the reaction Si2H6* → 2 SiH3* on Si-terminated NiSi2(111) was studied in RPBE//rev-vdW-DF2 (remark: a lower path, on which other bonds change too, may exist; the reactant is unbound in this method, so this means little), where its intrinsic activation energy of the surface step, from the adsorbed reactant equals 1.07 eV.

Within rev-vdW-DF2, MoCl5 (space group No. 2) (remark: has imaginary modes; open d shells are described poorly without a U) is found to have a maximum phonon frequency without LO-TO splitting of 397 cm-1, a zero-point energy of 0.033 eV per atom and a lattice vibrational entropy at T = 298 K per mol of formula units of 214.0 J/(mol K).

A free-standing 4 nm thick (111) film of Ir (space group Fm-3m) (18 atomic layers) was studied in PBEsol on rescaled r2SCAN geometries (remark: a lower magnetic state may have been missed), where its g(EF), electronic density of states per atom at the Fermi level equals 0.973 states/(eV atom).

Within LAK on r2SCAN geometries, an O atom (bonded to 3 In; 3.44 Å from the defect) at an O vacancy holding one H (charge +1; as H on metal; the missing O was bonded to 3 In and 1 Zn; nearest metals Zn at 1.8 Å, In at 2.1 Å, In at 2.4 Å, In at 2.5 Å and Ga at 3.6 Å) in amorphous InGaZnO4 (remark: such values missed their lab check; a learned potential made the glass) is found to have a ¹⁷O QCC (C_Q) of 4.48 MHz.

Within optB88-vdW//rev-vdW-DF2, the reaction CN* → C* + N* on Si-terminated NbSi2(10-12) (remark: not checked against measurements; the surface itself rearranges) is found to have an energy of reaction with all species adsorbed separately of -0.59 eV.

Within HSE06, wurtzite ZnO with Y on 8.33% of the cation sites and compensating vacancies on 4.17% of the cation sites (stress-free, one quasi-random Zn42Y4O48 cell, single domain) (remark: not checked against measurements) is found to have a piezoelectric stress constant e31 of -0.95 C m⁻², a piezoelectric stress constant e15 of -0.58 C m⁻² and a substrate-clamped piezoelectric coefficient (e31,f) of -0.98 C m⁻².

Within r2SCAN, a substitutional Ru impurity at the Zr site in ferroelectric orthorhombic ZrO2 is found to have a Ru–O nearest-neighbour bond length for charge +4 of 1.74 Å, an off-centre displacement of the Ru atom at charge +4 of 0.32 Å, a Ru–O nearest-neighbour bond length for charge +3 of 1.74 Å, an off-centre displacement of the Ru atom at charge +3 of 0.27 Å, a Ru–O nearest-neighbour bond length for charge -1 of 2.02 Å and an off-centre displacement of the Ru atom at charge -1 of 0.28 Å.

the WO2Cl2···NH3 reactant complex on the gas-phase addition pathway to WO(NH2)(OH)Cl2 (spin singlet) was studied in ωB97M-V//ωB97X-D3(BJ) (remark: not checked against measurements), where its ΔH(298 K) relative to separated reactants equals -81.7 kJ/mol.

Within a collision-limit estimate on ωB97M(2)//PBE0-D3(BJ), the gas-phase reaction GaMe3(OH2) → GaMe3 + H2O (remark: not checked against measurements) is found to have an upper-bound log10 k(p→∞) at 200 °C, with k in s⁻¹ of 12.2 and an upper-bound log10 k(p→∞) at 300 °C, with k in s⁻¹ of 12.9.

Within PBEsol, the band of the umbrella of CH3 bonded to Si (2 modes per cell) at the reacting site after the step O-H* + O-SiMe2(NMe2)* → (O)2SiMe2* + HNMe2 (earlier: SiMe2(NMe2)2 binds at O-H and loses NMe2 as HNMe2) on amorphous SiO2 with 4.1 OH per nm² (1.5 nm² cell) (remark: not checked against measurements; one small patch, and a learned potential made the glass; the product may have lower forms) is found to have an IR intensity per cell with the field normal to the surface of 35 km/mol.

Within vdW-DF2, AlMe3 adsorbed on bare WC(0001), ending in W (associative (non-dissociative) adsorption at 1.14 nm⁻²) (remark: the same calculation in r2SCAN+rVV10 missed its lab check; at best metastable, as a reacted form is lower in r2SCAN+rVV10) is found to have an adsorption energy relative to half a TMA dimer in the gas phase of -0.80 eV.

the gas-phase dissociative ionization e⁻ + IrOF4 → IrOF3⁺ + F + 2 e⁻ was studied in B2GP-PLYP-D3(BJ)//ωB97X-D3(BJ) (remark: not checked against measurements), where its thermochemical threshold Eth(0 K) equals 14.06 eV.

Within r2SCAN+rVV10//rev-vdW-DF2, CH3CH2OH adsorbed on Mo(110) (remark: the same calculation in rev-vdW-DF2 missed its lab check on binding energies) is found to have a free energy of adsorption with harmonic vibrational contributions at 200 °C and 10 Pa of 0.16 eV, a free energy of adsorption with harmonic vibrational contributions at 300 °C and 10 Pa of 0.41 eV and a free energy of adsorption with harmonic vibrational contributions at 400 °C and 10 Pa of 0.66 eV.

orthorhombic RhSi was studied in TASK (remark: not checked against measurements), where its SF, summed over both spins equals 11.3 Å⁻², its ⟨vF⟩ equals 4.10 ×10⁵ m/s and its g(EF), electronic density of states per atom at the Fermi level equals 0.256 states/(eV atom).

Decohesion at a (111) layer of bismuth atoms substituting for copper in Cu (space group No. 225) (Γ_Bi = 4.52 nm⁻² (1 per 4 primitive 2D cells), cell charge q = 0, cleaved between atomic planes spaced by 2.06 Å) was studied in r2SCAN (remark: this method missed its lab check; the guests by themselves already part the crystal), where its change in relaxed cleavage energy per bismuth atom (energy of segregation from the crystal to the cleaved surface, negative means embrittlement) equals -3.01 eV and its relative change in relaxed cleavage energy compared with the pristine crystal equals -69.5 %.

The C interstitial in trigonal Te (space group No. 152) was studied in r2SCAN+rVV10 (remark: the spin is unsure; a lower state may be missing), where its C site-projected magnetic moment inside the PAW augmentation sphere, defect charge -1 equals 0.28 μ_B.